NiIrGe (Pnma) | r²SCAN | states at Fermi level with spin-orbit coupling: 0.69 per eV per atom
Pa2S3 (Pnma) | r²SCAN | resistivity times mean free path along worst axis: 187 ×10⁻¹⁶ Ω m²
Zr4AuAs (P4/mcc) | r²SCAN | absorption of a small sphere in water (400 to 700 nm): 17 μm²/μm³ | absorption of a small sphere in water (700 to 1350 nm): 4.7 μm²/μm³
AgHg2PdF8 (P2/m) | r²SCAN | nearest neighbours (Pd–F): 1.97 Å | nearest neighbours (Hg–F): 2.26 Å | nearest neighbours (Ag–F): 2.31 Å
NiSiF6 (nickel fluorosilicate) (P-31c) | r²SCAN+U shifted to the HSE06 gap | refractive index at long wavelengths: 1.46 | electronic permittivity: 2.14 | refractive index at 589 nm: 1.47 | birefringence at long wavelengths: 0.004 | birefringence at 589 nm: 0.005 | Abbe number: 110
PdTeS (C2/m) | r²SCAN | electrons per atom (filled shells, S 3p): 4.3 | band centre from the Fermi level (filled shells, S 3p): -4.38 eV
Pd2AlSn (P4/mmm) | r²SCAN | mean Bader charge (Pd): -1.12 e | mean Bader charge (Al): 1.89 e | mean Bader charge (Sn): 0.36 e
MnNi9Cu2 (P4/mmm) | r²SCAN | site moments (Mn): 3.51 μB | site moments (Cu): 0.03 μB